We ran DFT (r2SCAN) on TiZrBa2O6 (space group #225) (remark: doubtful) and found that its harmonic average of the effective mass of holes over crystal directions is 1.240 mₑ.
When an atomically thin sheet of BiSbTe3 (space group #160) (2 layers) is calculated with PBE+D3(BJ), the harmonic average of the effective mass of holes over crystal directions is 0.245 mₑ.
When an atomically thin sheet of 1T-SnSe2 (4 layers) is calculated with PBEsol+D3(BJ), the harmonic average of the effective mass of holes over crystal directions is 0.413 mₑ.
When an atomically thin sheet of 3R-InSe (3 layers) is calculated with DFT (LDA), the harmonic average of the effective mass of holes over crystal directions is 1.437 mₑ.
We ran DFT (LDA) on a sheet of SnPtS3Se (space group Pm) (1 layer) and found that its harmonic average of the effective mass of holes over crystal directions is 0.491 mₑ.
When SnGeS2 (space group #11) is calculated with rev-vdW-DF2, the harmonic average of the effective mass of holes over crystal directions is 0.462 mₑ.
When SnZn2Cd2GeO8 (space group #25) is calculated with DFT (PBE) (remark: doubtful), the harmonic average of the effective mass of holes over crystal directions is 3.595 mₑ.
When an atomically thin sheet of GaS (space group #186) (2 layers) is calculated with RPBE+D3 (remark: doubtful), the harmonic average of the effective mass of holes over crystal directions is 4.729 mₑ.